Calculated properties

1. AlN (wurtzite), In content 33.3% of cation sites, (0001) film at +1% biaxial strain, one quasi-random Al32In16N48 cell: r²SCAN (remark: the same calculation in r2SCAN+rVV10 missed its lab check) high-frequency relative permittivity ε_∞ perpendicular to c 5.04, high-frequency dielectric constant parallel to the c axis 5.23
2. wurtzite GaN with Gd on 16.7% of the cation sites, (0001) film at -1% biaxial strain, one quasi-random Ga40Gd8N48 cell: r²SCAN (remark: the same calculation in r2SCAN+rVV10 missed its lab check) high-frequency relative permittivity ε_∞ perpendicular to c 5.82, high-frequency dielectric constant parallel to the c axis 5.97
3. wurtzite AlN alloyed with Mg and Sn at 4.17% and 4.17% of the cation sites, respectively, stress-free, one quasi-random Al44Mg2Sn2N48 cell: HSE06 (remark: the same calculation in r2SCAN+rVV10 missed its lab check) high-frequency relative permittivity ε_∞ perpendicular to c 4.22, high-frequency dielectric constant parallel to the c axis 4.41
4. wurtzite GaN alloyed with Mg and Si at 16.7% and 16.7% of the cation sites, respectively, stress-free, one quasi-random Ga32Mg8Si8N48 cell: PBEsol (remark: the same calculation in r2SCAN+rVV10 missed its lab check) high-frequency relative permittivity ε_∞ perpendicular to c 5.47, high-frequency dielectric constant parallel to the c axis 5.66
5. wurtzite AlN with Sc on 8.33% of the cation sites, (0001) film at +3% biaxial strain, one quasi-random Al44Sc4N48 cell: PBEsol (remark: the same calculation in r2SCAN+rVV10 missed its lab check) high-frequency relative permittivity ε_∞ perpendicular to c 4.86, high-frequency dielectric constant parallel to the c axis 5.10
6. Ge-doped wurtzite AlN with Ge on 18.8% of cation sites and charge-compensating vacancies on 6.25% of cation sites, stress-free, one quasi-random Al36Ge9N48 cell: r2SCAN+rVV10 (remark: this method missed its lab check) high-frequency relative permittivity ε_∞ perpendicular to c 4.41, high-frequency dielectric constant parallel to the c axis 4.57
7. wurtzite-type AlN doped with calcium on 4.17% of the cation sites and oxygen on 4.17% of the anion sites, stress-free, one quasi-random Al46Ca2N46O2 cell: r2SCAN+rVV10 (remark: this method missed its lab check) high-frequency relative permittivity ε_∞ perpendicular to c 4.20, high-frequency dielectric constant parallel to the c axis 4.39
8. wurtzite-type AlN doped with silicon on 8.33% of the cation sites and carbon on 8.33% of the anion sites, stress-free, one quasi-random Al44Si4C4N44 cell: HSE06 (remark: the same calculation in r2SCAN+rVV10 missed its lab check) high-frequency relative permittivity ε_∞ perpendicular to c 4.31, high-frequency dielectric constant parallel to the c axis 4.51
9. wurtzite GaN with Si on 12.5% of the cation sites and compensating vacancies on 4.17% of the cation sites, stress-free, one quasi-random Ga40Si6N48 cell: r2SCAN+rVV10 (remark: this method missed its lab check) high-frequency relative permittivity ε_∞ perpendicular to c 5.17, high-frequency dielectric constant parallel to the c axis 5.34
10. Zr-doped wurtzite Al0.75Sc0.25N with Zr on 6.25% of cation sites and charge-compensating vacancies on 2.08% of cation sites, (0001) film at -1% biaxial strain, one quasi-random Al32Sc12Zr3N48 cell: r²SCAN (remark: the same calculation in r2SCAN+rVV10 missed its lab check) high-frequency relative permittivity ε_∞ perpendicular to c 5.01, high-frequency dielectric constant parallel to the c axis 5.27
11. wurtzite GaN alloyed with Be and Si at 8.33% and 8.33% of the cation sites, respectively, stress-free, one quasi-random Ga40Be4Si4N48 cell: r2SCAN+rVV10 (remark: this method missed its lab check) high-frequency relative permittivity ε_∞ perpendicular to c 5.22, high-frequency dielectric constant parallel to the c axis 5.40
12. wurtzite Al0.75Sc0.25N with O on 12.5% of the anion sites and compensating vacancies on 4.17% of the cation sites, stress-free, one quasi-random Al34Sc12N42O6 cell: PBEsol (remark: the same calculation in r2SCAN+rVV10 missed its lab check) high-frequency relative permittivity ε_∞ perpendicular to c 4.93, high-frequency dielectric constant parallel to the c axis 5.12